Calculated properties

the gas-phase dissociation InMe3(CO)⁻ → InMe2(CO) + CH3⁻; ωB97M-V//ωB97X-D3(BJ) (remark: not checked against measurements); dissociation energy at 0 K 3.12 eV
O vacancy with added H near the interface of SiO2 on the polar faces of GaN, 0.7 Å deep in a-SiO₂ on Ga-face GaN (0001), interface 1; HSE06 hybrid DFT (remark: one site in one model); total spin magnetic moment (q = 0) 1 μB; nearest-neighbor distance of the H atom, to Si, charge state 0 1.585 Å; IAO charge on the hydrogen atom (q = 0) -0.20 e; Hirshfeld spin on the main spin-bearing atom, Ga, q = 0 0.52 μB
a-In-Ga-O (cation ratio In:Ga = 3:1), O atom (bonded to 3 In; 2.81 Å from the defect) at interstitial H (charge -1; as H on metal; nearest metals In at 1.8 Å, In at 1.9 Å, Ga at 2.8 Å, Ga at 3.2 Å and In at 3.5 Å); r2SCAN meta-GGA (remark: such values missed their lab check; a learned potential made the glass; usually not the lowest form at this charge); ¹⁷O QCC (C_Q) 5.38 MHz; asymmetry parameter η of the electric field gradient tensor 0.29
the reaction IrCl(CO)3* + Si(CH3)3* → Ir(CO)3* + SiCl(CH3)3* on Ir(111); rev-vdW-DF2 (remark: this method puts whole depositions too far uphill); ΔE_r (each adsorbed species calculated separately) 0.52 eV
anatase TiO2 [I41/amd], Bi on Ti's site, in the growth that favours it most, with chemical potentials relative to the elements of -1.79 eV for Bi and -7.8 eV for Ti; r2SCAN with HSE06 band edges (remark: not checked against measurements); E_form at the VBM (q = +1) -0.23 eV; E_form at the VBM (q = 0) 2.39 eV; E_form at the VBM (q = -1) 4.68 eV; defect formation enthalpy with the Fermi energy at midgap 1.58 eV
4H-SiC, defect pair of a hydrogen interstitial defect and a germanium-on-silicon substitution, 4H polytype, charge 0, spin 1/2, on the quasi-cubic site of Si, about Cs symmetry, nucleus: Ge with 4 C at 1.95 to 1.96 Å, part of the defect, 2.5 Å from the atom with the most spin; DD-PBE0 on HSE06 geometries (remark: this charge is never the stable one); ⁷³Ge quadrupolar coupling constant -1.94 MHz; spin density integrated over the atom's Voronoi cell 0.004 electrons
amorphous InGaZnO4 of low density (4.75 g/cm³), In atom (bonded to 5 O at 2.06 to 2.25 Å), defect-free, quenched sample 3; HSE06 on r2SCAN geometries (remark: such values missed their lab check, which had only other elements; a learned potential made the glass); C_Q(¹¹⁵In) 325 MHz
MoSi₂(101̄1) surface reaction MoH₂* → MoH* + H* (hexagonal crystal structure, Si-terminated slab); harmonic transition-state theory on RPBE//rev-vdW-DF2 (remark: the barrier may be far too high, as the path may not begin at the reactant's lowest pose); log10(k_rev/s⁻¹) at 300 °C, per site at unit coverages 9.8
Si on a Ru site at the Σ7 (321)[1̄11] symmetric tilt grain boundary of CsCl-structured RuAl, one solute per 1.00 nm² of boundary area; DFT (PBEsol) (remark: not checked against measurements); solute-induced change in the work of separation per solute atom in the Rice-Wang model, lowest-energy site on either fracture surface (negative = embrittling) -1.68 eV
reaction Al(CH₃)₃F* + IrF₅* → Al(CH₃)₂F* + Ir(CH₃)F₅* on the Al/Ir-terminated IrAl(110) surface; r2SCAN+rVV10//rev-vdW-DF2 (remark: the same calculation in rev-vdW-DF2 missed its lab check; probably too high; only an estimate, as no saddle converged); E_a relative to separately adsorbed reactants 1.64 eV
amorphous Ga2O3, Ga atom (bonded to 4 O; 2.65 Å from the defect) at interstitial H (charge -1; as a hydroxyl; nearest metals Ga at 2.5 Å, Ga at 2.5 Å, Ga at 2.6 Å, Ga at 2.7 Å and Ga at 2.7 Å); r2SCAN meta-GGA (remark: not checked against measurements; a learned potential made the glass; metals trap two of the electrons, and in HSE06 such forms are almost never as stable as charge +1; includes a lasting rearrangement of the glass; without the cell's charged background, about 0.2 eV higher per unit of positive charge; with the core hole its sign may differ); initial-state Ga 1s core-level binding energy shift relative to the Ga average in the defect-free film -0.11 eV; initial-state gallium 1s core-electron binding energy minus that of the same atom without the defect -0.22 eV
bare Pt(111), reaction MoCl5 → MoCl4* + Cl* at a full inhibitor layer of 3-hexyne (bound by hexyne → C6H9* + ½ H2; 3.0 per nm²), less one molecule per cell,, 1.67 nm² cell; r2SCAN+rVV10 (remark: not checked against measurements); reaction energy with the products still adsorbed, referenced to the separated reactants -1.84 eV
t-phase HfO₂ (P42/nmc) with 6.25% La (cation-site basis) and 1.56% compensating O vacancies (O-site basis), on a (111) polar-phase template at -2% epitaxial strain, in its own energetically favored orientation, one Hf₃₀La₂O₆₃ quasirandom configuration; r2SCAN meta-GGA (remark: not checked against measurements; the tetragonal cell is distorted, and is tetragonal only on average); calculated E_g (counting any defect levels) 4.6 eV
α-cristobalite SiO2(101) with 4.9 single silanols per nm², surface O atom (bonded to Si, and to Si of the adsorbate; 0.1 Å above the adsorbate-free surface's top heavy atom) beside the adsorbed product of the step O-SiH(NMe2)2* + H → O-Si(NMe2)2* + H2 (earlier: SiH(NMe2)3 binds at O-H and loses NMe2 as HNMe2), coverage 0.61 per nm²; r2SCAN on r2SCAN+rVV10 geometries (remark: the product may have lower forms); O Bader charge (ground state) -1.63 e; Bader charge of O with the core hole (hole charge included) -0.92 e
Mo substituting for Si at the coincidence interface of tetragonal MoSi2(110) with Ti(0001), antisite density one per 0.71 nm², 4:9 coincidence cell, 0.1° rotation, Ti strained by 2.8% and 2.5%; r2SCAN meta-GGA (remark: not checked against measurements; an idealized interface, with no sites tried inside the Ti; a lower, rearranged form isn't counted; the conductor would break within itself first); ΔE_seg (free surface) for an antisite atom moving from a bulk MoSi₂ substitutional site onto the MoSi₂ fracture surface, negative if bound -3.01 eV
O vacancy near the Al₂O₃/4H-SiC(0001) interface, 4H-SiC(0001)/a-Al₂O₃, Si face, interface 1, 3.4 Å into a-Al₂O₃, site coordinated by 3 Al; r2SCAN meta-GGA (remark: one site in one model; shallow levels aren't counted; includes a wider rearrangement of the stack; a lower structure may be missing); equilibrium defect charge at E_F − E_V = 0, referenced to the 4H-SiC valence band 2 e; stable charge state at the CBM of 4H-SiC 0.00 e